Computed values

[PBEsol ΔSCF on r2SCAN+rVV10 geometries] TiO2(101) (anatase, clean surface), surface Ti atom (bonded to 5 O, and to F of the adsorbate; 0.9 Å below the adsorbate-free surface's top heavy atom) beside intact adsorbed octafluorocyclobutane, adsorption density 0.86 nm⁻² (remark: its lab check passed, but had no case like this; less sure for a transition metal in a compound): ΔBE(Ti 2p3/2) vs. the substrate peak = -0.08 eV
[RPBE ΔSCF on r2SCAN+rVV10 geometries] clean (100) surface of TiN, surface Ti atom (bonded to 5 N, and to N of the adsorbate; 0.1 Å below the adsorbate-free surface's top heavy atom) beside intact adsorbed MeNH2, adsorption density 0.86 nm⁻² (remark: its lab check passed, but had no case like this): ΔBE(Ti 2p3/2) vs. the substrate peak = 0.11 eV